First-principles data

Q: What does HSE06 on r2SCAN geometries give for an ordered alloy with magnesium at a site fraction x = 1/16 on the germanium sublattice of Ge (Fd3̄m, cubic) (electrically neutral F4̄3m cell of Ge₁₅Mg, shear loading along [112̄] on (111), fully relaxed apart from the imposed shear) (remark: on a coarse k-mesh that may miss the band edges)?
A: The energy gap Eg at the strain where the r2SCAN stress is largest (top of the filled states to bottom of the empty states, vanishing if the solute adds free electrons or holes) is 0.00 eV.

Task: estimate the rev-vdW-DF2 result for an adlayer of atomic Br on Mo/Si-terminated tetragonal MoSi2(110) (1.25 nm² cell) (remark: not checked against measurements).
Answer: average formation energy per adsorbate at a coverage of 0.8 nm⁻², relative to gas-phase Br₂ -2.06 eV, average formation energy per adsorbate at a coverage of 3.2 nm⁻², relative to gas-phase Br₂ -1.99 eV, average formation energy per adsorbate at a coverage of 5.6 nm⁻², relative to gas-phase Br₂ -1.94 eV, average formation energy per adsorbate at a coverage of 6.4 nm⁻², relative to gas-phase Br₂ -1.83 eV and average formation energy per adsorbate at a coverage of 7.2 nm⁻², relative to gas-phase Br₂ -1.72 eV

Task: estimate the r²SCAN result for the Ta interstitial (Taᵢ) in zinc-blende SiGe (ordered alloy, lowest-energy configuration along the migration path) (remark: not checked against measurements).
Answer: relaxation volume in charge state +1 with the Fermi level at the valence band maximum 11.9 Å^3 and relaxation volume in charge state +1 with the Fermi level at the conduction band minimum 9.1 Å^3

Task: estimate the B2GP-PLYP-D3(BJ)//ωB97X-D3(BJ) result for the gas-phase dissociation AlCl(NHMe) → Al(NHMe) + Cl (remark: not checked against measurements).
Answer: bond dissociation energy (BDE) at 0 K 3.36 eV

Q: What does r2SCAN+rVV10 give for the reaction O-SiMe3* + NH3 → O-H* + SiMe3(NH2) (inhibitor's displacement; following O-H* + SiMe3(NMe2) → O-SiMe3* + HNMe2; the grafted Si is bonded to one O of the surface) on SiO₂(101) surface (α-cristobalite) bearing 4.9 OH/nm² as single silanols (1.63 nm² surface cell)?
A: The length of the newly formed H-O bond in the product is 0.96 Å.

Task: estimate the r2SCAN+rVV10 on rescaled rev-vdW-DF2 geometries result for substitutional Ta at a site 3.6 Å below the Cu(100) surface (remark: the same calculation in rev-vdW-DF2 missed its lab check on pure metals).
Answer: Ta_Cu defect formation energy with chemical potentials from solid Ta and solid Cu 1.33 eV and segregation energy E_seg with respect to the same type of site at a depth of 5.4 Å (negative if this site is favoured) 0.11 eV

Q: What does harmonic transition-state theory on rev-vdW-DF2 give for hydrogen transfer from adsorbed SiHN(C(CH₃)(NCH₃))(CH₃) to the Ni/Si-terminated NiSi(111) surface leaving adsorbed SiN(C(CH₃)(NCH₃))(CH₃) (remark: this method missed its lab check on barriers; the surface itself rearranges)?
A: The 300 °C reverse rate constant per site at unit coverages, log10(k/s⁻¹) is 5.7.

Q: What does HSE06 ΔSCF on r2SCAN+rVV10 geometries give for a Cl atom (bonded to 2 Zr of the surface) of the adsorbed product of the step HfCl4 → HfCl3* + Cl* on bare monoclinic ZrO2(-111) (coverage 0.75 per nm²) (remark: its lab check passed, but had no case like this; the product may have lower forms)?
A: The Cl 2p3/2 XPS binding energy referred to the vacuum level of the surface before adsorption and calibrated to a single measured peak is 203.18 eV.

Task: estimate the r2SCAN+rVV10 on rescaled PBEsol geometries result for the step along [010] on the Al-terminated (100) surface of RuAl (Pm3̄m, cubic) (single-height step on vicinal (201) with 6.0 Å wide terraces, no reconstruction, PBEsol lowest-energy edge at midpoint chemical potentials, minimum coordination number 6 at Al, 0.5 extra Al atoms per repeat unit with respect to the bulk and terraces) (remark: such dipoles came out smaller than the few measured ones).
Answer: step dipole moment per repeat unit (positive when it reduces the work function) -0.437 D

Q: What does harmonic transition-state theory on r2SCAN+rVV10//rev-vdW-DF2 give for the decomposition step of surface-bound cyclic CH₂CH₂CH₂CH₂CH to cyclic CH₂CH₂CH₂CHCH plus adsorbed H on Al/Ir-terminated IrAl(110) (remark: the same calculation in rev-vdW-DF2 missed its lab check on barriers)?
A: The log10 of the rate constant of the forward reaction in s⁻¹ at 200 °C is 9.3, the log10 of the rate constant of the forward reaction in s⁻¹ at 300 °C is 9.8, the log10 of the rate constant of the forward reaction in s⁻¹ at 400 °C is 10.2 and the 300 °C reverse rate constant per site at unit coverages, log10(k/s⁻¹) is 0.7.

Q: What does rev-vdW-DF2 give for the Hf_Si defect 0.6 Å beneath the Ni-terminated (100) surface of δ-Ni₂Si (crystal axes b, a, c in order of increasing length) (remark: this method missed its lab check on pure metals; reference state: metastable, as a structure with a displaced host atom lies lower)?
A: The segregation energy E_seg with respect to the same type of site at a depth of 3.5 Å (negative if this site is favoured) is 0.00 eV.

Q: What does r2SCAN+rVV10//rev-vdW-DF2 give for the H-transfer step from adsorbed CNH to the Ni(111) surface, CNH* → CN* + H* (remark: not checked against measurements)?
A: The reaction energy with each species adsorbed separately is -0.34 eV.

Q: What does transition-state theory on rev-vdW-DF2//r2SCAN+rVV10 give for the reaction O-H* + Ru(tmm)(CO)3 → O-Ru(CO)3(tmm·H)* (Ru(tmm)(CO)3 = tricarbonyl(trimethylenemethane)ruthenium) at a full inhibitor layer of acetylacetone (enol) (bound by Hacac + OH* → C5H7O2* + H2O; 3.3 per nm²), less one molecule per cell, on amorphous HfO₂ surface with an OH density of 6.7 nm⁻² (1.19 nm² periodic slab, gas held at 10 Pa) (remark: not checked against measurements; a higher saddle may lie on the way; an unconfirmed saddle; one patch of a glass that a learned potential made; with estimated vibrations)?
A: The base-10 logarithm of the unimolecular rate constant from the adsorbed state in s⁻¹ at 250 °C is -7.0.

Q: What does r²SCAN give for the Na interstitial (Naᵢ) in wurtzite BeO (P6₃mc, hexagonal)?
A: The nearest-neighbour Na–O distance, charge state +1 is 1.90 Å.

Task: estimate the r2SCAN+rVV10 result for vanadium and nitrogen co-doped monoclinic ZrO₂ (P21/c) with cation-site and anion-site dopant fractions of 12.5% and 6.25% respectively (zero stress, one Zr₂₈V₄O₆₀N₄ special quasirandom structure (SQS)).
Answer: mass density ρ 5.611 g/cc and effective frequency of the polar lattice vibrations 346 cm⁻¹

Task: estimate the r2SCAN+rVV10 result for Hf₀.₅Zr₀.₅O₂ in the tetragonal P42/nmc structure with Co replacing 9.38% of the cations, charge-balanced by vacancies on 4.69% of the O sites (zero stress, one Zr₁₅Hf₁₄Co₃O₆₁ special quasirandom structure (SQS)) (remark: not checked against measurements).
Answer: min(apc, bpc, cpc) 5.061 Å, pseudocubic lattice parameter bpc, with apc ≤ bpc ≤ cpc 5.066 Å and largest of the three pseudocubic cell lengths 5.148 Å

Q: What does ωB97X-D3(BJ) give for the gas-phase protolysis Ru(EtCp)2 + HCOOH → Ru(EtCp)(HCOO) + EtCpH (EtCpH: 1-ethylcyclopentadiene)?
A: The distance between the Ru and C atoms of the reacting bond in the first reactant is 2.16 Å, the Mayer bond order of the reacting Ru-C bond in the first reactant is 2.42, the Ru partial charge in the first reactant (Hirshfeld scheme) is 0.30 e, the second reactant's reacting H–O bond length is 0.97 Å and the Mayer bond order of the second reactant's reacting hydrogen–oxygen bond is 0.95.

Task: estimate the r2SCAN+rVV10//rev-vdW-DF2 result for CH3CH2CH2 adsorbed on Co/Si-terminated CoSi2(110) (remark: the same calculation in rev-vdW-DF2 missed its lab check).
Answer: formation energy relative to CH₄(g) and H₂(g) 1.40 eV

Q: What does r2SCAN+rVV10 give for wurtzite GaN alloyed with Lu at 33.3% of the cation sites ((0001) film, -3% epitaxial strain, one Ga₃₂Lu₁₆N₄₈ SQS supercell) (remark: not checked against measurements)?
A: The electromechanical coupling coefficient k_t² is 2.6 %.

Q: What does binary-encounter-Bethe (BEB) theory on Hartree-Fock orbitals with an ωB97M-V threshold give for gaseous La(NH2)2 (name: diamidolanthanum) (remark: not checked against measurements; Hartree-Fock's electronic state may differ from DFT's)?
A: The σ_max (total electron-impact ionization) is 12.1 Å² and the electron impact energy at maximum σ_ion is 60 eV.

Task: estimate the unimolecular rate theory on ωB97M-V//PBE0-D3(BJ) result for gaseous Si(CH3)3(N(C(CH3)(NCH3))(CH3)) (10 Pa in 100 Pa of N2) (remark: this method missed its lab check on main-group rates; faster routes may be missing).
Answer: decadic logarithm of the maximum total rate coefficient for single-step unimolecular decomposition in s⁻¹ at 100 °C -25.1, decadic logarithm of the maximum total rate coefficient for single-step unimolecular decomposition in s⁻¹ at 200 °C -16.6, decadic logarithm of the maximum total rate coefficient for single-step unimolecular decomposition in s⁻¹ at 300 °C -10.4, decadic logarithm of the maximum total rate coefficient for single-step unimolecular decomposition in s⁻¹ at 400 °C -5.9 and temperature at which the upper bound on the total single-step unimolecular decomposition rate constant reaches 0.01 s⁻¹ 520 °C

Task: estimate the r2SCAN+rVV10 result for the etch step *RuCl3 + *Cl → RuCl4(g) (the Ru is an adatom, and takes Cl from the terrace) on Ru(0001) with 4.0 Cl/nm² on the terrace (1.01 nm² surface cell) (remark: the saddle may be that of another motion).
Answer: ZPVE correction to the reaction barrier 0.00 eV

Task: estimate the r2SCAN with HSE06 band edges result for the Ti interstitial (Tiᵢ) in HfZrO₄ (Cmmm, orthorhombic) (remark: a lower state may be missing; an unsure finite-size correction).
Answer: zero-phonon energy for hole capture at a centre of charge +3 2.88 eV, reorganisation energy λ for hole capture by a centre of charge +3 1.01 eV, mean phonon energy Eph for capture of a hole by the +3 charge state 69 meV, Huang–Rhys factor S (lower bound, hole capture, q = +3) 14.6, classical barrier ΔEb for non-radiative hole capture in the +3 charge state 0.87 eV and emission linewidth at 300 K for hole capture by the +3 charge state 0.67 eV

Task: estimate the harmonic transition-state theory on optB88-vdW//rev-vdW-DF2 result for loss of a C atom from CNH₂* to the Al/Rh-terminated RhAl(110) surface, leaving NH₂* + C* (remark: the same calculation in rev-vdW-DF2 missed its lab check on barriers).
Answer: log10 of the rate constant of the forward reaction in s⁻¹ at 200 °C -2.9, log10 of the rate constant of the forward reaction in s⁻¹ at 300 °C -0.1, log10 of the rate constant of the forward reaction in s⁻¹ at 400 °C 1.9 and 300 °C reverse rate constant per site at unit coverages, log10(k/s⁻¹) 6.7

Q: What does rev-vdW-DF2//r2SCAN+rVV10 give for the reaction [C6H6N]* + MoCl5 → Cl* + [C6H6N]MoCl4 at a full inhibitor layer of aniline (bound by aniline + OH* → C6H6N* + H2O; 2.7 per nm²), less one molecule per cell, on amorphous TiO2 with 4.1 OH per nm² (1.46 nm² cell) (remark: not checked against measurements; from a constrained structure, not a true saddle; one patch of a glass that a learned potential made; the products lie above the transition state)?
A: The ETS − E(separated reactants) is -1.45 eV.

Task: estimate the HSE06-D3(BJ)//r2SCAN+rVV10 result for the reaction F* + RuO4 → RuO4F* (bound by one of its O in the place of that F) on non-crystalline Al₂O₃ with an areal fluorine density of 7.2 atoms nm⁻² (1.11 nm² supercell) (remark: not checked against measurements; one patch of a glass that a learned potential made; the slab has a lower form).
Answer: adsorbed-product state energy with respect to the isolated reactants -0.10 eV

Q: What does PBE0-D3(BJ) give for the gas-phase reaction P(NEtMe)3 + H2O → P(NEtMe)2(OH) + HNEtMe (remark: not checked against measurements; the barrier from the reactants' complex may be much higher)?
A: The HTS − ΣH(separated reactants) at 298 K, one step is 123.9 kJ/mol and the ΔS_act at 298 K, 1 bar (one step, reactants at infinite separation) is -177 J/(mol K).

Task: estimate the rev-vdW-DF2//r2SCAN+rVV10 result for (tert-butyl)(dimethylamino)dimethylsilane adsorbed on amorphous Si3N4 with 4.3 NH2 and 4.3 NH per nm² (1.16 nm² cell) (remark: not checked against measurements; one patch of a glass that a learned potential made; the slab has a lower form).
Answer: molecular adsorption energy, E(surface + molecule) − E(surface) − E(molecule) -0.63 eV

Task: estimate the rev-vdW-DF2 result for GeH₄ on Mo(110) with one threefold-hollow O per two surface Mo atoms in a (2×1) arrangement (coverage 0.89 per nm², reacted: split into GeH3 (on Mo) and H (on Mo), 1 Ge-H bond opened) (remark: not checked against measurements; other products may be lower).
Answer: reactive adsorption energy relative to the gas-phase molecule (negative = exothermic) -1.31 eV

Q: What does r²SCAN give for the (100) surface of SrTiO3 (Pm-3m) (cubic perovskite structure, 15.6 Å slab, relaxed in the 1×1 cell, cut between atomic planes 1.95 Å apart, with Sr and O outermost on one side and Ti and O on the other, on the side cut with Ti and O outermost, for the O atom 1.94 Å below the outermost atom) (remark: in r2SCAN the structure is unstable, or nearly so, even before it's strained; may depend on the slab's thickness)?
A: The vertical shift from the bulk lattice site (positive towards the vacuum) is 0.00 Å, the lateral displacement relative to the bulk-terminated position is 0.03 Å, the QTAIM atomic charge is -1.28 e and the shortest O-Ti interatomic distance is 1.837 Å.

Task: estimate the r2SCAN+rVV10 result for the etch step (*Si)2(*SiH)GeF + HF(g) → (*Si)2GeF2 + *SiH2 (HF breaking the Ge-Si dimer bond; Ge in place of the reacting Si atom) on Si(100)-(2×1), with one H on each dimer atom (1.18 nm² cell).
Answer: new Ge–F bond length in the product 1.74 Å and new Si–H bond length in the product 1.48 Å

Task: estimate the r2SCAN+rVV10 with PBEsol's Born charges and ε∞ result for (La, Na) co-doped Ruddlesden-Popper Sr₃Ti₂O₇ (1 La and 1 Na on Sr sites per 2 formula units) (lowest arrangement found, stress-free, space group P1, the ideal Ruddlesden-Popper cell's axes a ≤ b, single domain at 0 K and fixed strain) (remark: this method missed its lab check; the cell is polar, so this may be a frozen ferroelectric's response).
Answer: minimum eigenvalue of the total (electronic + ionic) dielectric tensor 21.5, middle eigenvalue of the static dielectric tensor 99.6 and largest principal zero-frequency dielectric constant 130